Calculated properties

Formula  Case  Theory  Remark  Result
Al2SiO5 on (0001) GaN  N dangling bond (backed by three Ga) with S in place of the N (charge +1; spin moment 1 μB; 0.6 Å into the GaN from the interface at the N face (000-1) of GaN; nearest its centre are S at 0.0 Å, Ga at 2.2 Å and Ga at 2.3 Å) in a stack  PBEsol on HSE06 geometries  atoms' shifts narrowly missed their lab check; one small model of the interface; its carriers may lie in a trap of the stack's own  O 1s ΔBE due to the defect (initial state, single atom, r = 3.2 Å from the defect centre) -0.18 eV; N 1s ΔBE due to the defect (initial state, single atom, r = 3.2 Å from the defect centre) 0.37 eV; defect-induced initial-state N 1s binding-energy shift for one atom 3.3 Å from the defect center (3rd highest value among 3 site types at that distance) 0.23 eV; defect-induced initial-state N 1s core-level shift averaged over 3 atoms at 3.3 Å from the defect centre, 2nd highest of the 3 groups at that distance 0.31 eV; initial-state N 1s core-electron binding energy shift (ΔCEBE) induced by the defect on one atom lying 3.3 Å from its centre, the highest in value of 3 classes at that radius 1.35 eV; initial-state contribution to the defect-induced Al 2p binding-energy shift ΔE_B of an individual atom 3.4 Å from the defect center (algebraically lower of 2 distinct shifts at that distance) 0.31 eV
amorphous InGaZnO4 with an amorphous SiO2 overlayer  interstitial O (charge -2; 1.6 Å into the amorphous SiO2 from the interface; nearest its centre are O at 0.0 Å, Si at 1.6 Å and Si at 1.7 Å) in a stack  PBEsol on HSE06 geometries  atoms' shifts narrowly missed their lab check; one small model of the interface; includes a wider rearrangement of the stack; atoms move off their sites  defect-induced chemical shift of the oxygen 1s binding energy (initial state, one atom, 2nd highest value among 3 environments at 3.4 Å from the defect centre) -0.73 eV; initial-state O 1s core-electron binding energy shift (ΔCEBE) induced by the defect on one atom lying 3.4 Å from its centre, the highest in value of 3 classes at that radius -0.52 eV; Si 2p ΔBE due to the defect (initial state, single atom, r = 3.4 Å from the defect centre) -0.44 eV; Zn 2p ΔBE due to the defect (initial state, single atom, r = 3.5 Å from the defect centre) -0.74 eV
amorphous InGa3Zn2O8 with an amorphous Al2O3 overlayer  interstitial O (charge -2; 6.5 Å into the amorphous InGa3Zn2O8 from the interface; nearest its centre are O at 0.0 Å, Ga at 1.9 Å and Zn at 2.0 Å) in a stack  PBEsol on HSE06 geometries  atoms' shifts narrowly missed their lab check; one small model of the interface; includes a wider rearrangement of the stack; atoms move off their sites  initial-state O 1s binding-energy shift caused by the defect (one atom 3.0 Å from the defect's centre, the 4th highest in value of 4 sorts there) -1.21 eV; defect-induced initial-state O 1s binding-energy shift for one atom 3.0 Å from the defect center (3rd highest value among 4 site types at that distance) -0.61 eV; defect-induced chemical shift of the oxygen 1s binding energy (initial state, one atom, 2nd highest value among 4 environments at 3.0 Å from the defect centre) -0.49 eV; initial-state O 1s core-electron binding energy shift (ΔCEBE) induced by the defect on one atom lying 3.0 Å from its centre, the highest in value of 4 classes at that radius -0.31 eV; O 1s ΔBE due to the defect (initial state, single atom, r = 3.1 Å from the defect centre) -0.71 eV; O 1s ΔBE due to the defect (initial state, single atom, r = 3.3 Å from the defect centre) -0.30 eV
HfO2/SiO2 gate stack on Si(001)  O vacancy (charge +2; 4.5 Å into the amorphous HfO2 from the SiO2/HfO2 interface nearest the channel's upper face; nearest its centre are O at 1.8 Å, O at 2.0 Å and O at 2.1 Å) in a stack  PBEsol on HSE06 geometries  atoms' shifts narrowly missed their lab check; one small model of the interface; includes a wider rearrangement of the stack  O 1s ΔBE due to the defect (initial state, single atom, r = 2.8 Å from the defect centre) 0.31 eV; initial-state contribution to the defect-induced O 1s binding-energy shift ΔE_B of an individual atom 2.9 Å from the defect center (algebraically lower of 2 distinct shifts at that distance) 0.03 eV; defect-induced initial-state O 1s binding-energy shift for one atom 2.9 Å from the defect center (higher-valued of 2 site types at that distance) 0.09 eV; O 1s ΔBE due to the defect (initial state, single atom, r = 3.1 Å from the defect centre) -0.24 eV; O 1s ΔBE due to the defect (initial state, single atom, r = 3.2 Å from the defect centre) 0.34 eV; defect-induced O 1s core-level binding energy shift (initial-state approximation, mean of 2 atoms at 3.8 Å from the defect centre) 0.02 eV